{"compound": "InGaZnO₄ with an amorphous structure", "system": "In atom (bonded to 5 O; 2.81 Å from the defect) at an O vacancy holding one H (charge -1; as H on metal; the missing O was bonded to 3 In and 1 Zn; nearest metals In at 2.1 Å, Zn at 2.3 Å, In at 2.5 Å, In at 2.8 Å and Ga at 3.0 Å)", "method": "HSE06 on r2SCAN geometries", "remark": "such values missed their lab check, which had only other elements; a learned potential made the glass; it may ionize in a larger cell; metals trap two of the electrons, and in HSE06 such forms are almost never as stable as charge +1; includes a lasting rearrangement of the glass; the sign means little, as η is near 1", "indium-115 quadrupolar coupling C_Q [MHz]": -173}
{"compound": "rocksalt zirconium nitride", "system": "vacant N site (Va_N)", "method": "DFT-PBEsol", "remark": "not checked against measurements", "triply degenerate eigenvalue of the elastic dipole tensor (> 0 for dilatation of the crystal) [eV]": 0.5}
{"compound": "the first transition state in the aqueous cleavage of the Si-N bond of SiH3-NHSiH3 (a cluster model of hydrogen-rich nitride or polysilazane) by water", "system": "3 further explicit waters, in pure water, associative path; at this point: Si-O forms and 4 H transfers", "method": "B3LYP-D4/C-PCM", "length of the Si–N bond to the leaving group [Å]": 1.949, "imaginary frequency magnitude [cm^-1]": 916, "incipient Si–O bond length [Å]": 2.047, "attack angle relative to the bond to the leaving group [degrees]": 175}
{"compound": "Os + Os system (two neutral atoms in free space)", "system": "lowest-energy state found, with respect to the isolated atoms", "method": "scalar-relativistic MP2", "remark": "not checked against measurements; lacks spin-orbit coupling, which matters here", "interatomic potential energy U(r) at r = 1.1 Å [eV]": 175.2, "interatomic potential energy U(r) at r = 1.2 Å [eV]": 104.3, "interatomic potential energy U(r) at r = 1.3 Å [eV]": 60.55, "interatomic potential energy U(r) at r = 1.4 Å [eV]": 33.48}
{"compound": "the reaction OSiO* → SiO* + O* on Mo(110)", "method": "rev-vdW-DF2", "remark": "this method missed its lab check", "reaction barrier measured from the adsorbed reactant [eV]": 0.18}
{"compound": "gaseous Si(O)H(OH)", "system": "name: hydrido(hydroxo)oxosilicon", "method": "ωB97X-D3(BJ)", "zero-point energy [eV]": 0.718, "lowest vibrational frequency in the harmonic approximation [cm^-1]": 335, "highest harmonic frequency ω_max [cm^-1]": 3883}
{"compound": "[MoO₃(C₂H₄NO₂)(OH)]²⁻(aq) + C₂H₅NO₂(aq) ⇌ [MoO₃(C₂H₄NO₂)₂]²⁻(aq) + H₂O", "system": "ligand, in any protonation state: glycinate", "method": "ωB97M-V/SMD//B3LYP-D4 with 12 explicit outer waters", "remark": "not checked against measurements, and ωB97M-V/SMD's mean absolute error on binding constants is 1.8 log units", "log10(Keq) at T = 25 °C": 6.2, "standard-state reaction Gibbs free energy (25 °C) [kJ mol⁻¹]": -35.6}
{"compound": "amorphous Al₂O₃ with 7.2×10¹⁴ OH/cm²", "system": "reaction triazole → C2H2N3* + H* (by N-H scission; triazole = 1,2,4-triazole), 1.11 nm² surface unit cell, gas-phase pressure of 10 Pa", "method": "transition-state theory on HSE06-D3(BJ)//r2SCAN+rVV10", "remark": "r2SCAN+rVV10 missed its lab check on sticking probabilities; includes a surface proton's move; one patch of a glass that a learned potential made; other bonds change too; the product can fall back, so it assumes a further step that takes 1 s; the slab has a lower form; with estimated vibrations", "lg(r_net / s⁻¹) per site, competing pathways excluded, T = 150 °C": -7.3, "lg(r_net / s⁻¹) per site, competing pathways excluded, T = 250 °C": -6.2, "lg(r_net / s⁻¹) per site, competing pathways excluded, T = 350 °C": -7.0, "lg(r_net / s⁻¹) per site, competing pathways excluded, T = 450 °C": -8.0}
{"compound": "hydroxylated monoclinic HfO₂(-111) with 2.3 terminal and 2.3 bridging OH/nm²", "system": "reaction O-Hf(C5H5)(NMe2)2* + O3 → O-Hf(C5H5)(NMe2)(NMeCH2-OOOH)* (oxidant's insertion; following O-H* + HfCp(NMe2)3 → O-Hf(C5H5)(NMe2)2* + HNMe2; the grafted Hf is bonded to two O of the surface), 1.31 nm² surface cell", "method": "RPBE//r2SCAN+rVV10", "remark": "not checked against measurements; a barrierless path may exist; a higher saddle may lie on the way; an electron probably moves on adsorption; its electronic state is in doubt; one determinant describes ozone poorly; the surface has already gained unpaired spins", "activation energy from the adsorbed state [eV]": 0.89}
{"compound": "isolated neutral H–Te diatomic system", "system": "lowest-energy state found, with respect to the isolated atoms", "method": "scalar-relativistic CCSD(T)", "remark": "not checked against measurements", "interatomic potential energy U(r) at r = 1.2 Å [eV]": 0.739, "interatomic potential energy U(r) at r = 1.3 Å [eV]": -1.094, "interatomic potential energy U(r) at r = 1.4 Å [eV]": -2.159}
{"compound": "clean Pt(111)", "system": "MoCl5 adsorbed on a full inhibitor layer of trimethoxy(propyl)silane (bound by Si(nPr)(OMe)3 → SiC6H15O3* + ½ H2; 1.8 per nm²), 1.67 nm² supercell", "method": "optB88-vdW//r2SCAN+rVV10", "remark": "not checked against measurements; it binds more strongly between the inhibitors; the adsorbed precursor is ionized, so this holds only at about one per cell", "energy of molecular adsorption, with negative values meaning bound [eV]": -1.35}
{"compound": "amorphous SiO2 with 4.1 OH per nm²", "system": "reaction CH3O3S* + H2O → MeSO3H + OH* at a full inhibitor layer of methanesulfonic acid (bound by MeSO3H + OH* → CH3SO3* + H2O; 3.4 per nm²), 1.45 nm² cell, gas at 10 Pa", "method": "transition-state theory on r2SCAN+rVV10", "remark": "this method missed its lab check on layers' densities and losses; one patch of a glass that a learned potential made; the loss may only thin the layer; the slab has a lower form", "lg(r_net / s⁻¹) per site, competing pathways excluded, T = 150 °C": -3.7, "lg(r_net / s⁻¹) per site, competing pathways excluded, T = 250 °C": -3.1, "lg(r_net / s⁻¹) per site, competing pathways excluded, T = 350 °C": -2.6, "lg(r_net / s⁻¹) per site, competing pathways excluded, T = 450 °C": -2.2}
{"compound": "WSi2", "space_group": "I4/mmm", "system": "free-standing 1.28 nm diameter [001] nanowire, 75 atoms per repeat, as W25Si50", "method": "DFT-r2SCAN", "mean bond-length relaxation (d_relaxed − d_ideal)/d_ideal from the ideal cut [%]": -0.9, "largest center-to-center distance between atoms across the nanowire [Å]": 12.7}
{"compound": "amorphous HfO₂ with an amorphous La₂O₃ overlayer", "system": "O atom (bonded to 3 Hf at 2.05 to 2.10 Å; 1.5 Å into the amorphous HfO2 from the interface) in a stack", "method": "DFT-HSE06", "remark": "one small model of the interface", "IAO partial charge on O in the ground state [e]": -0.76}
{"compound": "reaction IrCp(CO)2* + H* → Ir(CO)2* + CpH* on Ir(111)", "method": "RPBE//rev-vdW-DF2", "remark": "this method puts whole depositions too far uphill", "reaction energy E_rxn, non-interacting separate adsorbates [eV]": -0.19}
{"compound": "reaction AlH2* + CuCl* → AlH2Cl* + Cu* on Cu(111)", "method": "harmonic transition-state theory on r2SCAN+rVV10//rev-vdW-DF2", "remark": "the same calculation in rev-vdW-DF2 missed its lab check on barriers; the saddle is only one stage's, and another may be higher; DFT didn't follow the whole path", "log10 of the reverse rate coefficient in s⁻¹ per surface site at 300 °C, for unit coverages of the reacting species": 10.3}